Calculated properties

| formula | space group | case | theory | result | experimental value |
|---|---|---|---|---|---|
| zinc-blende GaN | - | gallium-site silicon (Si_{Ga}), 1 out of 27 | revPBE | calculated widest gap near the Fermi level 1.688 eV; calculated gap between filled and empty levels 0.000 eV | undoped GaN (zincblende, F-43m): band gap = 3.24 eV (300 K, direct) |
| CoGe2Pd3Si2 | Pm | - | LAK | density of states within about 0.4 eV of the Fermi level 0.286 states/eV per atom | - |